Computed values

Task: estimate the GW (G0W0 from PBEsol) result for CsLiSO (space group P3m1, #156).
Answer: calculated band gap E_g 2.44 eV

Q: What does MACE-MPA-0 (machine-learned potential) give for MnCo3PtNi3 (space group P-4m2) (remark: without LO-TO splitting)?
A: The highest-frequency Γ mode without LO–TO splitting is 233 cm^-1.

Task: estimate the PET-OMat-S (machine-learned potential) result for Zr4GeSi7 (space group C2, #5).
Answer: E_f -0.55 eV per atom

Q: What does EAM (force field) give for hcp elemental silver (space group P63/mmc, #194) (under uniaxial strain of +1% in the [0001] direction, other dimensions fixed)?
A: The min. optical phonon freq. at Γ (imag. as negative) is 59.35 cm^-1.

Q: What does LDA give for C14 ZrMn2 (space group P63/mmc, #194) (spin-paired calculation)?
A: The mean density of states in a window of roughly ±0.4 eV centred on E_F is 1.369 states/eV per atom.

Task: estimate the PBEsol result for EuSrTi2O6 (space group I-42m).
Answer: V/N 11.7 Å³ per atom

Q: What does rSCAN give for TiSi (space group P63/mmc) (remark: doubtful: it includes the strain energy of another functional's geometry)?
A: The structural energy difference relative to the Cmmm form is 112.1 meV/atom.

Q: What does PBE+D3(BJ) give for TaNbW2S4Se4 (space group P-6m2, #187) ((0001) plane strained biaxially by -1.6%)?
A: The min. optical phonon freq. at Γ (imag. as negative) is 16.39 cm^-1.

Task: estimate the GFN1-xTB (tight binding) result for InGaPAs (space group P3m1, #156) ((0001) plane strained biaxially by +2%).
Answer: total energy per atom referenced to zero strain 7.208 meV/atom and mean in-plane stress σ_∥ (positive = tensile) 2.286 GPa

Q: What does PET-OMat-S (machine-learned potential) give for TiV2WN4 (space group Pmm2, #25) ((001) plane strained biaxially by -0.8%)?
A: The total energy per atom referenced to zero strain is 2.929 meV/atom and the mean in-plane stress σ_∥ (positive = tensile) is -6.390 GPa.

Q: What does PBE give for Au2CuAl (space group P-6m2) (at 4 GPa) (remark: doubtful)?
A: The mean density of states in a window of roughly ±0.2 eV centred on E_F is 0.225 states/eV per atom.

Task: estimate the PBE0@PBE result for tetragonal perovskite SZO.
Answer: calculated minimum direct band gap 6.288 eV

In the lab, AgGaS2 (I-42d) shows a formation enthalpy of -302.8 kJ/mol (298 K, EMF).
Q: What does PET-OMAD-S (machine-learned potential) give for AgGaS2 (silver thiogallate) (space group Amm2, #38)?
A: The E_f is -0.39 eV per atom.

Q: What does r²SCAN give for an isolated sheet of TiSnSSe3 (uniaxially strained by +2% along a shortest lattice vector) (remark: doubtful)?
A: The total energy per atom referenced to zero strain is 3.446 meV/atom.

Task: estimate the PBE+D3 result for LaGaO3 (space group Imma) (+1.5% uniaxial strain along [001], other dimensions held).
Answer: total energy per atom referenced to zero strain 2.668 meV/atom and uniaxial stress σ (positive in tension) 4.666 GPa

Q: What does LDA give for PtPd3 (space group P-6m2, #187) (pressurized to 2 GPa)?
A: The a-axis lattice constant is 2.703 angstrom, the cell parameter along the c axis is 17.94 angstrom, the volumetric mass density is 15.04 g cm⁻³, the mean nearest-neighbour distance is 2.703 angstrom and the average distance from the Pt site to its 12 nearest neighbors is 2.725 angstrom.

Task: estimate the HSE06 result for Al4Se3S (space group P3m1, #156) (-1.5% biaxial (0001) strain at constant perpendicular cell length).
Answer: calculated minimum direct band gap 3.149 eV

Task: estimate the r²SCAN result for Al3NSb2 (space group P3m1, #156) (lattice parameters set to Al3NAs2 values).
Answer: mean density of states in a window of roughly ±0.2 eV centred on E_F 0.278 states/eV per atom

Task: estimate the PBE result for NiCuZn4 (space group P6/mmm).
Answer: mean density of states in a window of roughly ±0.2 eV centred on E_F 0.286 states/eV per atom

In the lab, unstrained CoSi2 (cubic, Fm-3m) shows a = 5.364 Å and a density of 4.9 g/cm³ (298 K).
Q: What does PBEsol give for fluorite-type CoSi2 (space group Fm-3m) (-0.75% biaxial strain in the (111) plane)?
A: The a-axis lattice constant is 5.297 angstrom, the volumetric mass density is 5.146 g cm⁻³, the mean nearest-neighbour distance is 2.291 angstrom, the d_min(Co–first shell) is 2.291 angstrom, the first-shell Co bond distance (max.) is 2.302 angstrom and the strain component in the direction normal to (111) is 0.589 %.

Experiment gives SrHfO3 (cubic perovskite, Pm-3m) at ambient pressure a band gap of 6.1 eV.
Task: estimate the GW (G0W0 from PBE) result for cubic strontium hafnate (pressurized to 8 GPa).
Answer: calculated band gap E_g 5.61 eV

Q: What does PBEsol give for CdPb3TeSe3 (space group Cm, #8) (remark: doubtful)?
A: The bulk modulus K is 36 GPa.

Task: estimate the PET-OMAD-S (machine-learned potential) result for TaRu (space group P4/mmm, #123) (under uniaxial strain of +3.6% in the [100] direction, other dimensions fixed).
Answer: total energy per atom referenced to zero strain 21.09 meV/atom and uniaxial stress σ (positive in tension) 11.61 GPa

Q: What does r²SCAN give for zinc-blende GaSb (space group F-43m) (+1.6% uniaxial strain along [001], other dimensions held)?
A: The total energy per atom referenced to zero strain is 1.973 meV/atom and the uniaxial stress σ (positive in tension) is 1.342 GPa.